We ran PET-OMat-S (machine-learned potential) on the (10-10) surface of NiAs-type MgTe (P63/mmc) (18.3 Å film) and found that its surface energy γ is 0.39 J/m^2. When the PtCoO<sub>2</sub>(11-20) surface (R-3m) (d<sub>slab</sub> = 4.2 Å) is calculated with DFT (PBEsol), the surface energy γ is 1.92 J/m^2.